Computed values

a-InGaZnO4 at a low density of 4.75 g/cm³, O atom (bonded to 1 Ga and 3 Zn; to 1 Ga and 2 Zn without the defect; 2.44 Å from the defect) at an O vacancy holding one H (charge +1; as H on metal; the missing O was bonded to 2 Ga and 1 Zn; nearest metals Zn at 2.0 Å, Ga at 2.5 Å, Ga at 3.3 Å, In at 3.6 Å and In at 3.7 Å) by r2SCAN meta-GGA (remark: such values missed their lab check; a learned potential made the glass; includes a lasting rearrangement of the glass) -> ¹⁷O NMR quadrupolar coupling parameter C_Q 3.16 MHz, asymmetry parameter η of the electric field gradient tensor 0.64